BaLaF₅ (C2/c) by r²SCAN → Ba–neighbour distance averaged over the 8 closest atoms 2.730 Å